Simulation summary

Q: What does DFT-r2SCAN give for BaPtAuIn (#160)?
A: The resistivity ρ at 300 K is 21.5 micro-ohm cm.

Task: estimate the DFT-PBEsol result for Ag (Fm-3m) (-0.75% biaxial strain in the (110) plane).
Answer: resistivity ρ at 300 K 1.6 micro-ohm cm
Measurements on unstrained Ag (Fm-3m) find a resistivity of 1.6 μΩ cm (300 K).

Q: What does DFT-r2SCAN give for Sc4ZrO4 (#87) (in the Sc4ZrN4 lattice)?
A: The resistivity ρ at 300 K is 94.8 micro-ohm cm.

Task: estimate the DFT-PBEsol result for Be2Cu (#227).
Answer: resistivity ρ at 300 K 5.1 micro-ohm cm

Task: estimate the DFT-PBEsol result for AgSb (#11).
Answer: resistivity ρ at 300 K 19.7 micro-ohm cm

Task: estimate the DFT-r2SCAN result for WTiSi (#59).
Answer: resistivity ρ at 300 K 54.8 micro-ohm cm

Task: estimate the DFT-PBEsol result for CuAl3 (#11).
Answer: resistivity ρ at 300 K 6.0 micro-ohm cm

Q: What does DFT-r2SCAN give for Ti2MoAu (#40)?
A: The resistivity ρ at 300 K is 94.3 micro-ohm cm.

Task: estimate the DFT-r2SCAN result for Ca3AgAl3Sn2 (#189).
Answer: resistivity ρ at 300 K 33.0 micro-ohm cm

Q: What does DFT-r2SCAN give for V4ZnInN2 (P-6m2)?
A: The resistivity ρ at 300 K is 41.4 micro-ohm cm.

Task: estimate the DFT-PBEsol result for Ta2AuMg (#123) (in the Ta2AuAl lattice) (remark: doubtful).
Answer: resistivity ρ at 300 K 17.8 micro-ohm cm

Q: What does DFT-r2SCAN give for strontium pernitride (#139)?
A: The resistivity ρ at 300 K is 13.5 micro-ohm cm.

Task: estimate the DFT-PBEsol result for ZrTaC2 (R-3m).
Answer: resistivity ρ at 300 K 15.4 micro-ohm cm

Q: What does DFT-r2SCAN give for LaCu2Ag3 (#191) (remark: doubtful)?
A: The resistivity ρ at 300 K is 29.8 micro-ohm cm.

Q: What does DFT-r2SCAN give for HfScB4 (#191) (superlattice with 2/2 periodicity)?
A: The resistivity ρ at 300 K is 11.7 micro-ohm cm.

Q: What does DFT-r2SCAN give for Ta3Ti3N4 (P4mm)?
A: The resistivity ρ at 300 K is 49.4 micro-ohm cm.

Q: What does DFT-r2SCAN give for dititanium carbide (#136) (in the Zr2C lattice)?
A: The resistivity ρ at 300 K is 87.4 micro-ohm cm.

Q: What does DFT-r2SCAN give for Rh2CuGe (#225)?
A: The resistivity ρ at 300 K is 5.4 micro-ohm cm.

Q: What does DFT-PBEsol give for Mo2PtNi (#139)?
A: The resistivity ρ at 300 K is 20.0 micro-ohm cm.

Task: estimate the DFT-PBEsol result for Y4Pt3Pd (#123).
Answer: resistivity ρ at 300 K 12.4 micro-ohm cm

Task: estimate the DFT-PBEsol result for Ca4GeP (#123).
Answer: resistivity ρ at 300 K 31.9 micro-ohm cm

Task: estimate the DFT-r2SCAN result for VTa3CN3 (P3m1).
Answer: resistivity ρ at 300 K 32.9 micro-ohm cm

Task: estimate the DFT-PBEsol result for face-centered cubic iridium.
Answer: resistivity ρ at 300 K 4.3 micro-ohm cm
Experimentally, it has a resistivity of 4.71 μΩ cm (ccp, 273 K).

Task: estimate the DFT-PBEsol result for Ta3ZrVN5 (#156).
Answer: resistivity ρ at 300 K 25.9 micro-ohm cm

Task: estimate the DFT-r2SCAN result for Ta5Pt3 (#65).
Answer: resistivity ρ at 300 K 47.2 micro-ohm cm

Q: What does DFT-r2SCAN give for InNiSn (#216)?
A: The resistivity ρ at 300 K is 6.2 micro-ohm cm.

Q: What does DFT-PBEsol give for B11 AgTi (P4/nmm)?
A: The resistivity ρ at 300 K is 11.7 micro-ohm cm.

Task: estimate the DFT-r2SCAN result for Ta2NbIr (#131).
Answer: resistivity ρ at 300 K 19.8 micro-ohm cm

Task: estimate the DFT-PBEsol result for platinum monogermanide (#129).
Answer: resistivity ρ at 300 K 11.2 micro-ohm cm

Task: estimate the DFT-PBEsol result for TaTi3C2 (#6) (in the HfTi3C2 lattice).
Answer: resistivity ρ at 300 K 35.1 micro-ohm cm

Task: estimate the DFT-r2SCAN result for CaCu2Ag2 (I4/mmm).
Answer: resistivity ρ at 300 K 7.2 micro-ohm cm

Task: estimate the DFT-PBEsol result for HfTi2N2 (#71).
Answer: resistivity ρ at 300 K 18.6 micro-ohm cm